According to DFT (r2SCAN), TiNi14Cu (space group P4/mmm) has a mean Bader basin volume (Ti) of 8.7 Å³, a mean Bader basin volume (Ni) of 11.0 Å³ and a mean Bader basin volume (Cu) of 10.5 Å³. At the r²SCAN+rVV10 level, AmAgFr2Cl6 (space group No. 225) shows a quadrupole coupling size (Cl) of 11.4 MHz and a highest NQR line (Cl) of 5.72 MHz. According to DFT (r2SCAN), PbTl3Fr2 (space group No. 15) has an electrons per atom (filled shells, Pb 6p) of 2.6 and a band centre from the Fermi level (filled shells, Pb 6p) of -1.78 eV. According to r²SCAN+SOC, GaZnTlO4 (space group No. 160) has a valence spin splitting of 0.00 meV and a conduction spin splitting of 0.00 meV. According to r²SCAN+rVV10, BiAg (space group No. 11) has a resistivity times mean free path along worst axis of 10.9 ×10⁻¹⁶ Ω m². According to r²SCAN+SOC, Ba6Si2O (space group No. 14) has a valence spin splitting of 0.00 meV, a valence spin splitting coefficient α of 0.00 eV Å, a conduction spin splitting of 0.00 meV and a conduction spin splitting coefficient α of 0.00 eV Å. According to DFT (r2SCAN), Zn12CuTi3 (space group No. 123) has an elastic constant (C11) of 182 GPa, an elastic constant (C12) of 67.9 GPa, an elastic constant (C13) of 88.7 GPa, an elastic constant (C33) of 159 GPa, an elastic constant (C44) of 82.1 GPa and an elastic constant (C66) of 65.6 GPa. At the r²SCAN+U level, MoVLiF6 (space group No. 163) shows a magnetisation of 0.67 T.